Computed values

Q: What does PET-MAD-S 1.6 (machine-learned potential) give for NiAs-type nickel polonide?
A: The volume is 20.2 Å³/atom.

Task: estimate the optB86b-vdW result for VRbN2 (space group I-42d, tetragonal).
Answer: volume 17.1 Å³/atom